First-principles data

formula, system, functional, remark, result
c-Si (Fd-3m) at a substitutional Be doping level of 3.9×10²⁰ cm⁻³ (atomic fraction 0.781%), "periodic array of neutral dopants, at the undoped r2SCAN lattice, no spin-orbit coupling", HSE06 on r2SCAN geometries, not checked against measurements, shift of the valence band edge on doping (aligned at the host's cores) 0.179 eV; spectral weight kept by the valence band edge 85 %; share of the valence band edge on Be 4.8 %; shift of the conduction band edge on doping (aligned at the host's cores) 0.048 eV; spectral weight kept by the conduction band edge 99 %; share of the conduction band edge on Be 0.2 %
cubic SrTiO3 (Pm-3m) with Ce on 6.25% of the Ti sites (1.0×10²¹ cm⁻³), "periodic array of neutral dopants, at the undoped r2SCAN lattice, no spin-orbit coupling", DFT (r2SCAN), not checked against measurements; forms that distort the whole host were lower, shift of the valence band edge on doping (aligned at the host's cores) -0.037 eV; spectral weight kept by the valence band edge 99 %; share of the valence band edge on Ce 0.0 %; shift of the conduction band edge on doping (aligned at the host's cores) 0.057 eV; spectral weight kept by the conduction band edge 77 %; share of the conduction band edge on Ce 0.2 %
bulk InAs (F-43m) in which Hg substitutes for 6.25% of the In (N_Hg = 1.1×10²¹ cm⁻³), "periodic array of neutral dopants, at the undoped r2SCAN+rVV10 lattice, no spin-orbit coupling", HSE06 on r2SCAN geometries, not checked against measurements, shift of the valence band edge on doping (aligned at the host's cores) 0.169 eV; spectral weight kept by the valence band edge 95 %; share of the valence band edge on Hg 4.5 %; shift of the conduction band edge on doping (aligned at the host's cores) 0.046 eV; spectral weight kept by the conduction band edge 100 %; share of the conduction band edge on Hg 2.9 %
Zn2SnO4 (P4122) with 6.25% of the Sn atoms replaced by Hf (7.7×10²⁰ cm⁻³), "periodic array of neutral dopants, at the undoped r2SCAN lattice, no spin-orbit coupling", TASK on r2SCAN geometries, not checked against measurements, shift of the valence band edge on doping (aligned at the host's cores) -0.005 eV; spectral weight kept by the valence band edge 100 %; share of the valence band edge on Hf 0.1 %; shift of the conduction band edge on doping (aligned at the host's cores) 0.078 eV; spectral weight kept by the conduction band edge 98 %; share of the conduction band edge on Hf 0.4 %
4H-SiC (P63mc) with Mn on 6.25% of the C sites (3.0×10²¹ cm⁻³), "periodic array of neutral dopants, site beside 4 Si (hexagonal), at the undoped r2SCAN lattice, site symmetry m, no spin-orbit coupling", TASK on r2SCAN geometries, "not checked against measurements; another form is close in energy, and other methods may prefer it", shift of the valence band edge on doping (aligned at the host's cores) -0.218 eV; spectral weight kept by the valence band edge 69 %; share of the valence band edge on Mn 7.6 %; spin splitting of the valence band edge (minority minus majority) -0.007 eV
"Si-doped MgZnO2 (Pmc2₁), 6.25% Si_Mg, 1.3×10²¹ cm⁻³", "ordered alloy, periodic array of neutral dopants, at the undoped r2SCAN lattice, no spin-orbit coupling", LAK on r2SCAN geometries, not checked against measurements, shift of the valence band edge on doping (aligned at the host's cores) -0.064 eV; spectral weight kept by the valence band edge 87 %; share of the valence band edge on Si 0.1 %; shift of the conduction band edge on doping (aligned at the host's cores) -0.177 eV; spectral weight kept by the conduction band edge 96 %; share of the conduction band edge on Si 1.3 %
bulk GaSb (F-43m) in which 3.12% of the antimony sites are occupied by carbon (impurity density 5.5×10²⁰ cm⁻³), "periodic array of neutral dopants, at the undoped r2SCAN+rVV10 lattice, no spin-orbit coupling", DFT (r2SCAN), not checked against measurements, shift of the valence band edge on doping (aligned at the host's cores) 0.007 eV; spectral weight kept by the valence band edge 95 %; share of the valence band edge on C 1.2 %
Ce-doped MgZnO2 (Pmc2₁) with 3.12% of the Mg sites replaced by Ce (6.6×10²⁰ cm⁻³), "ordered alloy, periodic array of neutral dopants, at the undoped r2SCAN lattice, no spin-orbit coupling", LAK on r2SCAN geometries, not checked against measurements, shift of the valence band edge on doping (aligned at the host's cores) -0.019 eV; spectral weight kept by the valence band edge 95 %; share of the valence band edge on Ce 0.1 %; spin splitting of the valence band edge (minority minus majority) 0.000 eV; shift of the conduction band edge on doping (aligned at the host's cores) -0.016 eV; spectral weight kept by the conduction band edge 96 %
4H polytype of SiC (P6₃mc) with magnesium substituted for 2.78% of its carbon atoms (1.3×10²¹ dopants per cm³), "periodic array of neutral dopants, site beside 4 Si (quasi-cubic), at the undoped r2SCAN lattice, site symmetry 1, no spin-orbit coupling", TASK on r2SCAN geometries, "not checked against measurements; another form is close in energy, and other methods may prefer it", shift of the valence band edge on doping (aligned at the host's cores) -0.132 eV; spectral weight kept by the valence band edge 87 %; share of the valence band edge on Mg 0.2 %; shift of the conduction band edge on doping (aligned at the host's cores) 0.150 eV; spectral weight kept by the conduction band edge 69 %; share of the conduction band edge on Mg 1.3 %
InSb (F-43m) with Ge on 6.25% of the In sites (9.0×10²⁰ cm⁻³), "periodic array of neutral dopants, at the undoped r2SCAN+rVV10 lattice, no spin-orbit coupling", HSE06 on r2SCAN geometries, not checked against measurements; its carriers are neither clearly free nor bound, shift of the valence band edge on doping (aligned at the host's cores) -0.052 eV; spectral weight kept by the valence band edge 98 %; share of the valence band edge on Ge 0.8 %
heavily S-doped In2O3 (Ia-3) with 2.08% substitution on the O sublattice (9.5×10²⁰ cm⁻³), "periodic array of neutral dopants, at the undoped r2SCAN lattice, no spin-orbit coupling", TASK on r2SCAN geometries, not checked against measurements, shift of the valence band edge on doping (aligned at the host's cores) 0.008 eV; spectral weight kept by the valence band edge 97 %; share of the valence band edge on S 7.8 %; shift of the conduction band edge on doping (aligned at the host's cores) 0.076 eV; spectral weight kept by the conduction band edge 98 %; share of the conduction band edge on S 1.1 %
BN in the cubic F-43m structure with 3.12% of the N atoms replaced by Ge (2.7×10²¹ cm⁻³), "periodic array of neutral dopants, at the undoped r2SCAN lattice, site symmetry 3m, no spin-orbit coupling", DFT (r2SCAN), "not checked against measurements; another form is close in energy, and other methods may prefer it", shift of the valence band edge on doping (aligned at the host's cores) -0.403 eV; spectral weight kept by the valence band edge 72 %; share of the valence band edge on Ge 3.4 %; spin splitting of the valence band edge (minority minus majority) 0.056 eV; shift of the conduction band edge on doping (aligned at the host's cores) 0.029 eV; spectral weight kept by the conduction band edge 95 %